Ba2AgLiTe2F2 (P-4m2, #115), +6.75% [001]/[100] shear strain / GW (G0W0@HSE06) / calculated band gap 3.48 eV
ordered CuSr0.5Ca0.5MgSiN3 (C2, #5) / PBEsol / calculated band gap 1.54 eV
Cd5Hg2STe6 (Cm, #8) / HSE06 / calculated band gap 0.96 eV
MnCoGe (P6_3/mmc, #194), ε_[11-20] = -0.75%, uniaxial / HISS / calculated band gap 0.00 eV